compound, case, functional, remark, result
Mo in place of one Al atom in the top plane of the Al-terminated Al3Ti(110) surface, -, r²SCAN+rVV10 on rescaled rev-vdW-DF2 geometries, the same calculation in rev-vdW-DF2 missed its lab check on pure metals, substitution energy of Mo for Al relative to bulk Mo and bulk Al 2.08 eV; energy change on moving the impurity to this site from an equivalent site 5.4 Å below the surface 0.74 eV
"Si_Co in CoAl(110) (Al/Co-terminated, site depth 0.2 Å)", -, BEEF-vdW on rescaled rev-vdW-DF2 geometries, the same calculation in rev-vdW-DF2 missed its lab check on pure metals, "formation energy of substitutional Si on the Co site, referenced to solid Si and ferromagnetic solid Co 0.29 eV; energy change on moving the impurity to this site from an equivalent site 4.1 Å below the surface -1.86 eV"
"As_Ta in TaSi2(10-12) (Si-terminated, site depth 3.3 Å)", -, BEEF-vdW on rescaled rev-vdW-DF2 geometries, "the same calculation in rev-vdW-DF2 missed its lab check on pure metals; metastable, as a structure with a displaced host atom lies lower", formation energy of substitutional As at the Ta site relative to AsH3(g) − 3/2 H2(g) and Ta(s) 3.39 eV
Pt_Rh substitutional defect 0.5 Å beneath the Si-terminated MnP-type RhSi(011) surface, indices refer to a cell with b < a < c, BEEF-vdW on rescaled rev-vdW-DF2 geometries, the same calculation in rev-vdW-DF2 missed its lab check on pure metals, substitution energy of Pt for Rh relative to bulk Pt and bulk Rh -0.02 eV; energy change on moving the impurity to this site from an equivalent site 3.3 Å below the surface -0.21 eV
substitutional molybdenum on an palladium site in a-Pd80Si20, site average, PBEsol on r²SCAN geometries, not checked against measurements; a learned potential made the glass, E_f of the substitutional defect relative to bulk Mo and bulk Pd 1.23 eV
Ta in place of one Cu atom in the top plane of the Cu(100) surface, -, rev-vdW-DF2, this method missed its lab check on pure metals, substitution energy of Ta for Cu relative to bulk Ta and bulk Cu 2.03 eV; energy change on moving the impurity to this site from an equivalent site 5.4 Å below the surface 0.95 eV
Ga in place of one Ni atom in the top plane of the ferromagnetic Ni(111) surface, -, rev-vdW-DF2, this method missed its lab check on pure metals, "incorporation energy of Ga in place of Ni (Ga supplied by gaseous GaH3 minus 3/2 H2, removed atom added to the ferromagnetic Ni crystal) -3.07 eV; energy change on moving the impurity to this site from an equivalent site 4.0 Å below the surface -0.61 eV"
B substituting for one Si atom at a depth of 1.9 Å in Si-terminated PtSi(011), indices refer to a cell with b < a < c, r²SCAN+rVV10 on rescaled rev-vdW-DF2 geometries, the same calculation in rev-vdW-DF2 missed its lab check on pure metals, formation energy of substitutional B at the Si site relative to BH3(g) − 3/2 H2(g) and Si(s) 0.31 eV; energy change on moving the impurity to this site from an equivalent site 5.1 Å below the surface -0.09 eV
"Ti_Mo in Mo3Si(110) (Si-terminated, site depth 0.6 Å)", -, BEEF-vdW on rescaled rev-vdW-DF2 geometries, the same calculation in rev-vdW-DF2 missed its lab check on pure metals, substitution energy of Ti for Mo relative to bulk Ti and bulk Mo -1.03 eV; energy change on moving the impurity to this site from an equivalent site 4.1 Å below the surface -0.25 eV
substitutional N at a site 4.3 Å below the Rh(111) surface, N displaced from the lattice site after relaxation, BEEF-vdW on rescaled rev-vdW-DF2 geometries, the same calculation in rev-vdW-DF2 missed its lab check on pure metals, formation energy of substitutional N at the Rh site relative to NH3(g) − 3/2 H2(g) and Rh(s) 3.74 eV
substitutional S at a site 4.2 Å below the Ru(0001) surface, -, r²SCAN+rVV10 on rescaled rev-vdW-DF2 geometries, the same calculation in rev-vdW-DF2 missed its lab check on pure metals, "E_sub (S from H2S(g) − H2(g), Ru to Ru(s)) 2.03 eV"
Ta_Al defect 5.5 Å beneath the Al-terminated (110) surface of γ-TiAl, Miller indices refer to the four-atom cell, RPBE on rescaled rev-vdW-DF2 geometries, the same calculation in rev-vdW-DF2 missed its lab check on pure metals, substitution energy of Ta for Al relative to bulk Ta and bulk Al 1.01 eV
S in place of one Ru atom 2.2 Å below the Ru/Si-terminated CsCl-type RuSi(110) surface, -, RPBE on rescaled rev-vdW-DF2 geometries, "the same calculation in rev-vdW-DF2 missed its lab check on pure metals; metastable, as the impurity lies over 1 eV lower away from the site", "E_sub (S from H2S(g) − H2(g), Ru to Ru(s)) 4.30 eV; energy change on moving the impurity to this site from an equivalent site 4.2 Å below the surface -0.28 eV"
B in place of one Si atom in the top plane of the Si/Ti-terminated C54-TiSi2(131) surface, "boron atom shifts off its nominal site on relaxing, crystal axes a < b < c", rev-vdW-DF2, this method missed its lab check on pure metals, formation energy of substitutional B at the Si site relative to BH3(g) − 3/2 H2(g) and Si(s) -0.14 eV; energy change on moving the impurity to this site from an equivalent site 4.6 Å below the surface -0.73 eV
As in place of one Mo atom 0.7 Å below the Mo(111) surface, -, r²SCAN+rVV10 on rescaled rev-vdW-DF2 geometries, the same calculation in rev-vdW-DF2 missed its lab check on pure metals, formation energy of substitutional As at the Mo site relative to AsH3(g) − 3/2 H2(g) and Mo(s) -1.84 eV; energy change on moving the impurity to this site from an equivalent site 5.2 Å below the surface -1.89 eV
substitutional Cl at a site 3.9 Å below the Pd(100) surface, -, r²SCAN+rVV10 on rescaled rev-vdW-DF2 geometries, the same calculation in rev-vdW-DF2 missed its lab check on pure metals, "substitution energy of Cl for Pd (Cl referenced to gas-phase HCl minus ½ H2, Pd to solid Pd) 2.05 eV"
"P_Si in CoSi2(110) (Co/Si-terminated, site depth 3.8 Å)", -, RPBE on rescaled rev-vdW-DF2 geometries, the same calculation in rev-vdW-DF2 missed its lab check on pure metals, formation energy of substitutional P at the Si site relative to PH3(g) − 3/2 H2(g) and Si(s) 0.27 eV
"C-doped ferromagnetic Co(0001) (one Co site substituted, 1.9 Å below the surface)", C displaced from the lattice site after relaxation, BEEF-vdW on rescaled rev-vdW-DF2 geometries, the same calculation in rev-vdW-DF2 missed its lab check on pure metals, "reaction energy for replacing one Co with C, consuming CH4(g) and forming 2 H2(g) and ferromagnetic Co(s) 3.78 eV; energy change on moving the impurity to this site from an equivalent site 4.0 Å below the surface 0.06 eV"
N in place of one Si atom 4.5 Å below the Si-terminated IrSi(011) surface, "axes b < a < c, N relaxes off the site", r²SCAN+rVV10 on rescaled rev-vdW-DF2 geometries, the same calculation in rev-vdW-DF2 missed its lab check on pure metals, formation energy of substitutional N at the Si site relative to NH3(g) − 3/2 H2(g) and Si(s) 5.51 eV
single In-for-Co substitution 0.1 Å under the mixed Co–Si termination of CoSi(100), In displaced from the lattice site after relaxation, rev-vdW-DF2, this method missed its lab check on pure metals; the clean slab may be magnetic, "incorporation energy of In in place of Co (In supplied by gaseous InH3 minus 3/2 H2, removed atom added to the ferromagnetic Co crystal) -1.73 eV"
In substituting for one Si atom at a depth of 4.1 Å in Si-terminated NbSi2(10-12), -, r²SCAN+rVV10 on rescaled rev-vdW-DF2 geometries, the same calculation in rev-vdW-DF2 missed its lab check on pure metals, formation energy of substitutional In at the Si site relative to InH3(g) − 3/2 H2(g) and Si(s) -0.20 eV
substitutional silver on an zirconium site in a-Cu50Zr50, site average, r²SCAN, not checked against measurements; a learned potential made the glass; only 1 site gave a value, E_f of the substitutional defect relative to bulk Ag and bulk Zr 0.42 eV
one Ti atom replacing one Si atom 4.4 Å under the Si-terminated (112) face of WSi2 in its tetragonal form, -, BEEF-vdW on rescaled rev-vdW-DF2 geometries, the same calculation in rev-vdW-DF2 missed its lab check on pure metals, substitution energy of Ti for Si relative to bulk Ti and bulk Si 0.63 eV
single Mo-for-Al substitution 2.5 Å under the mixed Al–Sc termination of Al3Sc(111), -, r²SCAN+rVV10 on rescaled rev-vdW-DF2 geometries, the same calculation in rev-vdW-DF2 missed its lab check on pure metals, substitution energy of Mo for Al relative to bulk Mo and bulk Al 1.02 eV; energy change on moving the impurity to this site from an equivalent site 4.9 Å below the surface -0.09 eV